{"compound": "(010)-oriented La6CO5 surface", "space_group": "C2/m", "system": "slab thickness = 16.4 Å", "method": "WC", "remark": "doubtful: it includes the strain energy of another functional's geometry", "γ_surf [J/m^2]": 1.3}